{"formula": "H in W with 20000 ppm of Ta impurities at 500 °C", "xc": "GGA-PBE", "migration barrier [eV]": 0.159, "binding energy of the trap [eV]": 0.111}
{"formula": "H in Al with 2000 ppm Y at 150 °C", "xc": "VASP (PBEsol)", "migration barrier [eV]": 0.170, "binding energy of the trap [eV]": 0.285, "decimal logarithm of the apparent diffusion coefficient in square metres per second": -10.07, "log10 of the apparent Sieverts constant in mol m⁻³ Pa^(−1/2)": -6.30}
{"formula": "H in Rh with 8 ppm Ir at 135 °C and +1.2 GPa", "xc": "GGA-PBE", "remark": "positive pressure is hydrostatic tension", "migration barrier [eV]": 0.471, "binding energy of the trap [eV]": -0.0124}
{"formula": "hydrogen in palladium with a vacancy concentration of 1000 ppm at 25 °C", "xc": "Our DFT code (LDA)", "migration barrier [eV]": 0.323, "binding energy of the trap [eV]": 0.201, "log10 of the apparent Sieverts constant in mol m⁻³ Pa^(−1/2)": 8.34, "common logarithm of the permeability in mol/(m s √Pa)": -4.899}